Computed values

orthorhombic HfNZr2 (Immm)
functional: PBEsol
formation energy: -1.01 eV per atom

La3Pt2In3 (P-62m)
functional: PET-OMat-S (machine-learned potential)
formation energy: -0.86 eV per atom

Ti3RhIr8 (P2/m)
functional: PET-OMat-S (machine-learned potential)
formation energy: -0.72 eV per atom

rhombohedral Mg2Pb2S5Sn (R3m)
functional: PBEsol
formation energy: -0.86 eV per atom